LuGa₂ [Imma, No. 74] was studied in DFT-PBEsol, where its magnetization M equals 0.0 Bohr magnetons per atom.